Compound, Space group, Functional, Result, lab value
orthorhombic MgNbO4Ta, Pmma, hybrid DFT (HSE06), computed min. direct gap 2.20 eV; calculated density 7.77 g/cm^3; energy above the convex hull of competing phases 35 meV per atom, -
rhombohedral GaO2Tl, R32, hybrid DFT (HSE06), computed min. direct gap 3.36 eV, -
orthorhombic hafnium carbodiimide, Pbcn, hybrid DFT (HSE06), computed min. direct gap 3.85 eV; computed band-gap energy (incl. SOC) 3.86 eV, -
monoclinic As9Si13, C2/m, hybrid DFT (HSE06), computed min. direct gap 1.63 eV, -
Mg4VO5, R-3m, r2SCAN+U, computed min. direct gap 2.69 eV, -
rhombohedral Ga12MgO19, R-3, hybrid DFT (HSE06), computed min. direct gap 4.17 eV; computed band-gap energy (incl. SOC) 4.14 eV, -
trigonal SSe3W2, P3m1, hybrid DFT (HSE06), computed min. direct gap 1.65 eV, -
tetragonal BiCa5F10LiS2, I4mm, hybrid DFT (HSE06), computed min. direct gap 1.18 eV, -
cubic ClNa6O5P, F-43m, hybrid DFT (HSE06), computed min. direct gap 4.13 eV, -
normal spinel magnesium aluminate, -, hybrid DFT (HSE06), computed min. direct gap 7.19 eV, -
orthorhombic Cl2OSr2, Ibam, DFT (r2SCAN), computed min. direct gap 4.15 eV, -
tetragonal cadmium diarsenide, I4122, hybrid DFT (HSE06), computed min. direct gap 1.49 eV, -
trigonal Be2H6Mg, P-31m, hybrid DFT (HSE06), computed min. direct gap 4.42 eV; calculated density 1.32 g/cm^3; energy above the convex hull of competing phases 76 meV per atom, -
Li2LaAlS4, I-42m, DFT (r2SCAN), computed min. direct gap 2.92 eV, -
Y4O4S3, Amm2, hybrid DFT (HSE06), computed min. direct gap 3.09 eV; computed band-gap energy (incl. SOC) 3.08 eV, -
orthorhombic F2LaN, Immm, r2SCANh, computed min. direct gap 2.39 eV; computed band-gap energy (incl. SOC) 2.23 eV; calculated density 3.75 g/cm^3; energy above the convex hull of competing phases 268 meV per atom, -
TlCuSb2Te4, R3m, r2SCANh, computed min. direct gap 0.85 eV; calculated density 6.75 g/cm^3; energy above the convex hull of competing phases 25 meV per atom, -
rhombohedral NiO6Rh2Zr, R3, hybrid DFT (HSE06), computed min. direct gap 3.52 eV, -
orthorhombic PZO, Amm2, r2SCANh, computed min. direct gap 4.01 eV; computed band-gap energy (incl. SOC) 3.45 eV; calculated density 7.89 g/cm^3; energy above the convex hull of competing phases 47 meV per atom, PbZrO3 (Pbam): density = 8.3 g/cm³
rhombohedral As2MgTe4, R-3m, hybrid DFT (HSE06), computed min. direct gap 1.12 eV, -
rhombohedral Ba4IrO6, R-3c, hybrid DFT (HSE06), computed min. direct gap 1.56 eV, -
orthorhombic Al9Sb5Te6, Pmm2, hybrid DFT (HSE06), computed min. direct gap 0.91 eV, -
tetragonal BaCu2S4, P42/mnm, hybrid DFT (HSE06), computed min. direct gap 1.09 eV; computed band-gap energy (incl. SOC) 0.64 eV, -
pyrochlore yttrium pyrogermanate, -, hybrid DFT (HSE06), computed min. direct gap 5.31 eV; computed band-gap energy (incl. SOC) 5.19 eV, -
monoclinic CsCuF4O2, C2/m, hybrid DFT (HSE06), computed min. direct gap 2.83 eV, -
AgBe3AlO5, R3m, hybrid DFT (HSE06), computed min. direct gap 4.23 eV, -
trigonal Al2As4CaGa2, P-3m1, hybrid DFT (HSE06), computed min. direct gap 1.41 eV, -
AuSbS2, C2/c, hybrid DFT (HSE06), computed min. direct gap 2.10 eV; computed band-gap energy (incl. SOC) 2.01 eV, -
hexagonal Ge3HfO9Rb2, P63/m, r2SCANh, computed min. direct gap 5.53 eV; calculated density 4.98 g/cm^3, -
Zn2SnGeN4, Pmn21, r2SCANh, computed min. direct gap 1.80 eV; calculated density 6.41 g/cm^3, -
monoclinic N8Si5Sr2, Cc, hybrid DFT (HSE06), computed min. direct gap 4.85 eV; computed band-gap energy (incl. SOC) 4.55 eV, "N8Si5Sr2 (Pmn21): optical gap = 4.4 eV (approximate, reflection spectrum)"
monoclinic Ba3O10Ru2, Cm, hybrid DFT (HSE06), computed min. direct gap 2.00 eV, -